Simulation summary

1. niobium oxytribromide (No. 12), on the lattice of PaOBr3: r2SCAN+D3(BJ) average nearest-neighbor distance 2.324 Å, average distance from the Nb site to its 3 nearest neighbors 2.077 Å
2. ordered Bi2S1.5Te1.5, isolated sheet: HSE06@PBE electron affinity χ 4.82 eV
3. beta-Ag2Te (P21/c): revPBE (remark: doubtful) average DOS within approximately ±0.4 eV of the Fermi level 0.068 states/eV per atom
4. Cl1 Lu1 P1 Sc1 (No. 160): DFT-PBEsol formation energy per atom -1.51 eV per atom